Calculated properties

| crystal | symmetry | functional | formation energy per atom [eV atom⁻¹] |
|---|---|---|---|
| Zr2CoGe4 | Cmcm | PBE | -0.6 |
| CdGe2SnO5 | P3m1 | rVV10 | -1.1 |